We ran MACE-MPA-0 (machine-learned potential) on trigonal Ti9Hg3CN2 [P-3m1, #164] (remark: without LO-TO splitting) and found that its ω_max(Γ) is 512 cm^-1.
We ran EAM (force field) on FeNiCu2 [P4mm] (remark: without LO-TO splitting) and found that its ω_max(Γ) is 291 cm^-1.
When trigonal Mg2SnS2Te [P3m1, #156] is calculated with PET-MAD-S 1.6 (machine-learned potential) (remark: without LO-TO splitting), the ω_max(Γ) is 317 cm^-1.
We ran r2SCAN on a 2D sheet of SnMgSSe (ε_biax = +0.75% in plane) (remark: without LO-TO splitting) and found that its ω_max(Γ) is 433 cm^-1.